In-Ga-Zn oxide (amorphous, 4:1:1 metal atomic ratio), In atom (bonded to 5 O and 1 H; to 5 O without the defect; 2.40 Å from the defect) at interstitial H (charge -1; as H on metal; nearest metals In at 1.8 Å, In at 2.0 Å, In at 2.4 Å, In at 3.2 Å and In at 3.6 Å) by HSE06 on r2SCAN geometries (remark: such values missed their lab check, which had only other elements; a learned potential made the glass; the structure isn't a minimum in HSE06; usually not the lowest form at this charge; includes a lasting rearrangement of the glass) -> quadrupole coupling C_Q of ¹¹⁵In -248 MHz